DFT results

Formula, Case, Functional, Remark, log10 of the upper-bound first-order rate constant (s⁻¹) at 300 °C under 100 Pa of N2
the gas-phase reaction ZrCl4 → ZrCl3 + Cl, -, a collision-limit estimate on ωB97M(2)//PBE0-D3(BJ) with Lindemann falloff, not checked against measurements, -26.0
gas-phase reaction chd → cyclo[CH2CHCHCHCHCH] + H, "chd: 1,3-cyclohexadiene", a collision-limit estimate on PBE0-D3(BJ) with Lindemann falloff, not checked against measurements, -10.2
gas-phase reaction Al(acac)I2 → Al(acac)I + I, acac: acetylacetonate, a collision-limit estimate on ωB97M(2)//PBE0-D3(BJ) with Lindemann falloff, not checked against measurements, -16.2
the gas-phase reaction cyclo[C(CH(CH3)2)CH2CH2C(CH3)CHCH] → cyclo[C(CH(CH3)2)CHCH2C(CH3)CHCH] + H, -, a collision-limit estimate on PBE0-D3(BJ) with Lindemann falloff, not checked against measurements, -10.3
gas-phase reaction NiF2 → NiF + F, -, a collision-limit estimate on r2SCAN-D4//PBE0-D3(BJ) with Lindemann falloff, not checked against measurements; the program warned about an electronic state, -35.3
gas-phase reaction AlF2I → AlFI + F, -, a collision-limit estimate on ωB97M(2)//PBE0-D3(BJ) with Lindemann falloff, not checked against measurements, -42.8
gas-phase reaction AlHCl2 → AlCl2 + H, -, a collision-limit estimate on PBE0-D3(BJ) with Lindemann falloff, not checked against measurements, -17.4
gas-phase reaction IrO2 → IrO + O, -, a collision-limit estimate on ωB97M(2)//PBE0-D3(BJ) with Lindemann falloff, not checked against measurements; spin-orbit coupling is treated only roughly, -42.9
gas-phase reaction CHCCHCHCCH → CHCCHCCCH + H, -, a collision-limit estimate on PBE0-D3(BJ) with Lindemann falloff, not checked against measurements, -19.1
gas-phase reaction Co(acac)2 → Co(CH3C(O)CHCO)(acac) + CH3, acac: acetylacetonate, a collision-limit estimate on r2SCAN-D4//PBE0-D3(BJ) with Lindemann falloff, not checked against measurements; a ground state's spin is unsure, -7.8
gas-phase reaction NO → N + O, -, a collision-limit estimate on r2SCAN-D4//PBE0-D3(BJ) with Lindemann falloff, not checked against measurements, -49.8
gas-phase reaction IrF3 → IrF2 + F, -, a collision-limit estimate on CCSD(T)//PBE0-D3(BJ) with Lindemann falloff, not checked against measurements; the program warned about an electronic state, -13.7